| Formula | Symmetry | Functional | Density of electronic states g(E) within roughly 0.2 eV on either side of the Fermi level [states/eV per atom] |
|---|---|---|---|
| CoNi₂Si₆ | P-3m1 | rVV10 | 0.225 |